{"formula": "tetragonal CoNiCuAl3", "sg": "P4mm", "case": "Au substitutional on Ni, 1 in 4", "xc": "r2SCAN", "density of states within about 0.4 eV of the Fermi level [states/eV per atom]": 0.261, "spin polarisation near the Fermi level [%]": 11.20, "net spin moment of the cell [μB]": 2.353, "largest spin moment on one atom [μB]": 0.843}
{"formula": "scheelite SrWO4", "sg": "I41/a", "xc": "GW (G0W0 from r²SCAN)", "calculated widest gap near the Fermi level [eV]": 6.955, "calculated gap between filled and empty levels [eV]": 6.955}
{"formula": "hexagonal Cu3Sn", "sg": "P63/mmc", "case": "Cd substitutional on Cu, 1 in 18", "xc": "r2SCAN", "density of states within about 0.4 eV of the Fermi level [states/eV per atom]": 0.240}
{"formula": "orthorhombic KTl2Br3", "sg": "Immm", "xc": "LDA", "remark": "doubtful: it includes the strain energy of another functional's geometry", "formation energy [eV per atom]": -1.25}
{"formula": "monoclinic CoCr2Se4", "sg": "C2/m", "xc": "r2SCAN", "density of states within about 0.2 eV of the Fermi level [states/eV per atom]": 0.380, "spin polarisation near the Fermi level [%]": 47.05, "largest spin moment on one atom [μB]": 3.076}
{"formula": "monoclinic MnFe5CoGe", "sg": "Pm", "xc": "r2SCAN", "volume [Å³ per atom]": 12.0}
{"formula": "Co7CuAg2", "sg": "Amm2", "xc": "PET-OMat-S (machine-learned potential)", "transverse speed of sound in a polycrystal [km/s]": 2.071, "elastic Debye temperature [K]": 298.3}
{"formula": "monoclinic V2CuGa", "sg": "P21/m", "case": "(010) surface plane, 7.8 Å film", "xc": "LDA", "remark": "doubtful: it includes the strain energy of another functional's geometry", "surface energy [J/m²]": 2.25}
{"formula": "tetragonal SrCaGe", "sg": "P4/nmm", "case": "(100) surface plane, 12.2 Å film", "xc": "PBEsol+D3(BJ)", "ionization energy [eV]": 2.87}
{"formula": "rhombohedral Hg4ZnSe2Te3", "sg": "R3m", "case": "(11-20) surface plane, 4.4 Å film", "xc": "HSE06", "electron affinity [eV]": 3.58}
{"formula": "tetragonal MgMnSn", "sg": "P4/nmm", "case": "Zn substitutional on Mg, 1 in 8", "xc": "LDA", "remark": "doubtful: it includes the strain energy of another functional's geometry", "substitution energy [eV]": 0.39}
{"formula": "tetragonal Ta3WRu2", "sg": "P4/mmm", "case": "neutral vacant Ru site, 24-atom cell", "xc": "r2SCAN", "mean outward shift of the defect site's first shell of neighbours [Å]": -0.032, "largest shift of a host atom [Å]": 0.057}
{"formula": "SrCa2MgAu4", "sg": "R-3m", "xc": "PET-OMAD-S (machine-learned potential)", "bulk modulus [GPa]": 46}
{"formula": "tetragonal W5Mo4", "sg": "I4/mmm", "xc": "WC", "density of states within about 0.4 eV of the Fermi level [states/eV per atom]": 0.556}
{"formula": "TaMo2S6", "case": "2D slab", "xc": "LDA", "density of states within about 0.4 eV of the Fermi level [states/eV per atom]": 0.320}
{"formula": "CsNa2SbSe4", "sg": "I-42m", "case": "neutral Cs vacancy, 32-atom cell, from the pure elements", "xc": "r²SCAN+D3(BJ)", "formation energy [eV]": 4.52}